tetragonal HfNb2Pt in No. 131; hybrid DFT (HSE06); DOS near EF (about ±0.2 eV): 0.479 states/eV per atom